hydroxylated hexagonal (wurtzite) ZnO(101̄0) with terminal OH at 3.0, bridging OH at 3.0 and H₂O at 3.0 per nm², surface O atom (bonded to 3 Zn, and to Zn of the adsorbate; 1.6 Å below the adsorbate-free surface's top heavy atom) beside the adsorbed product of the step O-H* + ZnEt2 → O-ZnEt* + C2H6, 0.75 nm⁻² coverage by r2SCAN+rVV10 (remark: the product may have lower forms) -> smallest bonded O–Zn distance 1.98 angstrom, maximum bond distance r_max(O–Zn) 1.99 angstrom, O–Zn(ads) bond length 1.92 angstrom